{"compound": "La3Ni2Ru2P4", "space_group": "P-3m1", "method": "r2SCAN meta-GGA", "ε″ (interband, 3 eV)": 10, "ε″ (interband, 5 eV)": 6.8}
{"compound": "CeCoH5", "space_group": "Cmcm", "method": "r2SCAN meta-GGA", "V/N [A^3/atom]": 9}
{"compound": "ZrV(PO4)2", "space_group": "C2/m", "method": "r2SCAN+U", "calculated minimum vertical gap between the valence and conduction bands [eV]": 1.48}
{"compound": "NaSmSe2", "space_group": "R-3m", "method": "HSE06 hybrid DFT", "remark": "4f levels left out", "calculated minimum vertical gap between the valence and conduction bands [eV]": 3.44}
{"compound": "Cs3Mn2Br7", "space_group": "I4/mmm", "method": "r2SCAN+U+rVV10", "magnetic moment [μB per atom]": 0.0}
{"compound": "PtO2N2", "space_group": "R-3m", "method": "HSE06 hybrid DFT", "calculated VBM–CBM gap [eV]": 3.4}
{"compound": "Ba3Ca2Si2N6", "space_group": "C2/c", "method": "r2SCAN meta-GGA", "bulk modulus [GPa]": 83}
{"compound": "Y2Pt4GaGe3", "space_group": "P-4m2", "method": "r2SCAN meta-GGA", "shear modulus G [GPa]": 20.0, "Young's modulus E [GPa]": 57.3, "ν": 0.43, "ρ [g/cm³]": 11.3, "bulk modulus (K) [GPa]": 144, "A^U": 14}
{"compound": "NdScGe", "space_group": "I4/mmm", "method": "r2SCAN meta-GGA", "average imaginary part of the interband relative permittivity (800–2500 nm)": 16}
{"compound": "Ca2ScTaN4", "space_group": "P2/m", "method": "HSE06 hybrid DFT", "calculated VBM–CBM gap [eV]": 0.8}
{"compound": "Rb2AuH", "space_group": "Cmcm", "method": "r2SCAN+rVV10", "electron effective mass along the a axis [m_e]": 0.29, "me*[001] [m_e]": 0.53, "electron effective mass along the b axis [m_e]": 14}
{"compound": "WMoTeSeS2", "space_group": "P3m1", "method": "r2SCAN+rVV10", "shortest Mo–S bond length [Å]": 2.43, "shortest W–S bond length [Å]": 2.43, "shortest Mo–Se bond length [Å]": 2.52, "shortest W–Te bond length [Å]": 2.69}